Simulation summary

When HfCl4 adsorbed on a full inhibitor layer of butyltrihydroxysilane (bound by Si(nBu)(OH)3 + NH2* → SiC4H11O3* + NH3; 3.4 per nm²) on amorphous Si3N4 with 4.3 NH2 and 4.3 NH per nm² (1.16 nm² cell, gas at 10 Pa) is calculated with transition-state theory on HSE06-D3(BJ)//r2SCAN+rVV10 (remark: not checked against measurements; it binds more strongly between the inhibitors; one patch of a glass that a learned potential made; rates may be too high at low temperature; the slab has a lower form; with estimated vibrations), the common logarithm of the fraction of sites occupied by the intact molecule at equilibrium at 250 °C, disregarding reactions is -4.6. We ran transition-state theory on r2SCAN+rVV10 on HfCl4 adsorbed on a full inhibitor layer of ethanethiol (bound by EtSH → C2H5S* + ½ H2; 6.1 per nm²) on bare (111) face of copper (1.48 nm² cell, gas at 10 Pa) (remark: not checked against measurements; with estimated vibrations) and found that its common logarithm of the fraction of sites occupied by the intact molecule at equilibrium at 250 °C, disregarding reactions is -10.4. When tricarbonyl(cycloheptatriene)molybdenum adsorbed on a full inhibitor layer of butanethiol (bound by BuSH → C4H9S* + ½ H2; 5.9 per nm²) on bare (110) face of molybdenum (1.54 nm² cell, gas at 10 Pa) is calculated with transition-state theory on optB88-vdW//r2SCAN+rVV10 (remark: not checked against measurements; with estimated vibrations), the common logarithm of the fraction of sites occupied by the intact molecule at equilibrium at 250 °C, disregarding reactions is -9.0. When Mo(CO)6 adsorbed on a full inhibitor layer of butylphosphonic acid (bound by BuPO3H2 + OH* → PC4H10O3* + H2O; 5.4 per nm²) on amorphous Al₂O₃ with 7.2 OH/nm² (1.11 nm² cell, gas at 10 Pa) is calculated with transition-state theory on optB88-vdW//r2SCAN+rVV10 (remark: not checked against measurements; one patch of a glass that a learned potential made; the reference layer relaxed to a lower form; the slab has a lower form; with estimated vibrations), the common logarithm of the fraction of sites occupied by the intact molecule at equilibrium at 250 °C, disregarding reactions is -7.2. We ran transition-state theory on ωB97M-V//r2SCAN+rVV10 on HfCl4 adsorbed on a full inhibitor layer of bis(dimethylamino)dimethylsilane (bound by SiMe2(NMe2)2 + H* → SiC4H12N* + C2H7N; 3.1 per nm²) on amorphous Ta2O5 with 4.7 OH per nm² (1.27 nm² cell, gas at 10 Pa) (remark: not checked against measurements; one patch of a glass that a learned potential made; the slab has a lower form; with estimated vibrations) and found that its common logarithm of the fraction of sites occupied by the intact molecule at equilibrium at 250 °C, disregarding reactions is -8.8. When MoO2Cl2 adsorbed on a full inhibitor layer of ethanol (bound by EtOH → C2H5O* + H*; 5.1 per nm²) on bare TiSi₂(001) in the C54 phase (1.57 nm² cell, gas at 10 Pa) is calculated with transition-state theory on rev-vdW-DF2//r2SCAN+rVV10 (remark: not checked against measurements; it binds more strongly between the inhibitors; rates may be too high at low temperature; the slab has a lower form; with estimated vibrations), the common logarithm of the fraction of sites occupied by the intact molecule at equilibrium at 400 °C, disregarding reactions is -9.3. We ran transition-state theory on r2SCAN+rVV10 on tetrakis(dimethylamido)hafnium adsorbed on a full inhibitor layer of hexamethyldisilazane (bound by SiMe3(NHSiMe3) → Si2C6H18N* + ½ H2; 1.9 per nm²) on bare Ru(0001) (1.57 nm² cell, gas at 10 Pa) (remark: not checked against measurements; with estimated vibrations) and found that its common logarithm of the fraction of sites occupied by the intact molecule at equilibrium at 250 °C, disregarding reactions is -9.3. When PCl3 adsorbed on Si(100)-(2×1), with one Cl on each dimer atom (1.18 nm² cell, gas at 10 Pa) is calculated with transition-state theory on r2SCAN+rVV10 (remark: not checked against measurements), the common logarithm of the fraction of sites occupied by the intact molecule at equilibrium at 250 °C, disregarding reactions is -9.8. When MoCl5 adsorbed on a full inhibitor layer of acetylacetone (enol) (bound by Hacac + OH* → C5H7O2* + H2O; 3.0 per nm²), less one molecule per cell, on m-ZrO₂(-111) hydroxylated with 4.5 bridging OH nm⁻² (1.33 nm² cell, gas at 10 Pa) is calculated with transition-state theory on HSE06-D3(BJ)//r2SCAN+rVV10 (remark: not checked against measurements; the reference layer relaxed to a lower form; with estimated vibrations), the common logarithm of the fraction of sites occupied by the intact molecule at equilibrium at 400 °C, disregarding reactions is -7.2. When (ethylcyclopentadienyl)(pyrrolyl)ruthenium adsorbed on Cu₂O(100) with a bridging OH density of 5.6 nm⁻², as a model of the native oxide on Cu (1.43 nm² cell, gas at 10 Pa) is calculated with transition-state theory on rev-vdW-DF2//r2SCAN+rVV10 (remark: not checked against measurements), the common logarithm of the fraction of sites occupied by the intact molecule at equilibrium at 250 °C, disregarding reactions is -5.5. We ran transition-state theory on HSE06-D3(BJ)//r2SCAN+rVV10 on bis(ethylcyclopentadienyl)ruthenium adsorbed on a full inhibitor layer of ethanol (bound by EtOH + OH* → C2H5O* + H2O; 5.9 per nm²) on amorphous HfO₂ with 6.7 OH/nm² (1.19 nm² cell, gas at 10 Pa) (remark: not checked against measurements; one patch of a glass that a learned potential made; with estimated vibrations) and found that its common logarithm of the fraction of sites occupied by the intact molecule at equilibrium at 250 °C, disregarding reactions is -6.9. We ran transition-state theory on rev-vdW-DF2//r2SCAN+rVV10 on MoCl5 adsorbed on a full inhibitor layer of 3-hexyne (bound by hexyne + H* → C6H11*; 2.7 per nm²), less one molecule per cell, on Mo native oxide, modeled as a-MoO₃ with 4.1 OH/nm² (1.46 nm² cell, gas at 10 Pa) (remark: not checked against measurements; one patch of a glass that a learned potential made; with estimated vibrations) and found that its common logarithm of the fraction of sites occupied by the intact molecule at equilibrium at 400 °C, disregarding reactions is -9.8. When H2 adsorbed on bare cubic TaN(100), distorted (1.54 nm² cell, gas at 10 Pa) is calculated with transition-state theory on rev-vdW-DF2//r2SCAN+rVV10 (remark: not checked against measurements; a structure isn't fully relaxed; its electronic state is in doubt; the ideal slab's distortion is peculiar to this cell), the common logarithm of the fraction of sites occupied by the intact molecule at equilibrium at 250 °C, disregarding reactions is -9.4. We ran transition-state theory on rev-vdW-DF2//r2SCAN+rVV10 on tricarbonyl(trimethylenemethane)ruthenium adsorbed on a full inhibitor layer of 1,2,4-triazole (bound by triazole + OH* → C2H2N3* + H2O; 3.4 per nm²), less one molecule per cell, on amorphous SiO₂ with 4.1 OH/nm² (1.45 nm² cell, gas at 10 Pa) (remark: not checked against measurements; one patch of a glass that a learned potential made; the slab has a lower form; with estimated vibrations) and found that its common logarithm of the fraction of sites occupied by the intact molecule at equilibrium at 250 °C, disregarding reactions is -8.6. When (cyclopentadienyl)tris(dimethylamido)hafnium adsorbed on a full inhibitor layer of 1,2,4-triazole (bound by triazole → C2H3N3*; 2.7 per nm²), less one molecule per cell, on bare (110) face of tungsten (1.48 nm² cell, gas at 10 Pa) is calculated with transition-state theory on rev-vdW-DF2//r2SCAN+rVV10 (remark: not checked against measurements; with estimated vibrations), the common logarithm of the fraction of sites occupied by the intact molecule at equilibrium at 250 °C, disregarding reactions is 0.0. When MoO2Cl2 adsorbed on a full inhibitor layer of 3-hexyne (bound by hexyne → C6H9* + ½ H2; 2.8 per nm²), less one molecule per cell, on pristine (100) surface of TiN (1.78 nm² cell, gas at 10 Pa) is calculated with transition-state theory on rev-vdW-DF2//r2SCAN+rVV10 (remark: not checked against measurements; its electronic state is in doubt; with estimated vibrations), the common logarithm of the fraction of sites occupied by the intact molecule at equilibrium at 400 °C, disregarding reactions is 0.0. When GeH4 adsorbed on clean Ge(100)-p(2×2) with buckled dimers (1.28 nm² cell, gas at 10 Pa) is calculated with transition-state theory on rev-vdW-DF2//r2SCAN+rVV10 (remark: this method missed its lab check on desorption), the common logarithm of the fraction of sites occupied by the intact molecule at equilibrium at 250 °C, disregarding reactions is -8.1. When tricarbonyl(trimethylenemethane)ruthenium adsorbed on a full inhibitor layer of acetylacetone (enol) (bound by Hacac → C5H7O2* + ½ H2; 2.4 per nm²), less one molecule per cell, on bare (111) face of platinum (1.67 nm² cell, gas at 10 Pa) is calculated with transition-state theory on rev-vdW-DF2//r2SCAN+rVV10 (remark: not checked against measurements; with estimated vibrations), the common logarithm of the fraction of sites occupied by the intact molecule at equilibrium at 250 °C, disregarding reactions is 0.0.